First-principles data

1. SrGa4Se7 [C2/c]: MACE-MPA-0+D3(BJ) (machine-learned potential) (remark: without LO-TO splitting) highest phonon wavenumber at q = 0 (without LO–TO splitting) 277 cm⁻¹
2. InAl4P2N3 [R3m, rhombohedral]: r²SCAN lowest optical-branch frequency at the BZ center (negative for an imaginary mode) 61.78 cm⁻¹
3. Cd3Sn2Se4Te [R3m, rhombohedral]: PET-OMAD-S (machine-learned potential) (remark: without LO-TO splitting) highest phonon wavenumber at q = 0 (without LO–TO splitting) 152 cm⁻¹
4. Ag2CuAl [Imm2, orthorhombic], same cell size and shape as Ag2CuIn: r²SCAN calculated band gap 0.00 eV
5. TiNiIrAl [F-43m, cubic], pressurized to 8 GPa: BEEF-vdW (remark: without LO-TO splitting) highest phonon wavenumber at q = 0 (without LO–TO splitting) 329 cm⁻¹
6. K3Ta2SbO9 [P-3m1, trigonal]: MACE-MPA-0 (machine-learned potential) lowest optical-branch frequency at the BZ center (negative for an imaginary mode) 142.2 cm⁻¹
7. CaSnAs2O8 [C2/m, monoclinic], same cell size and shape as CaSnP2O8: HSE average nearest-neighbour interatomic distance 1.746 Å, average distance from the As site to its 4 nearest neighbors 1.672 Å
8. In3Al2NAs4 [R3m, rhombohedral]: GGA-PBEsol formation energy from the elements -0.14 eV/atom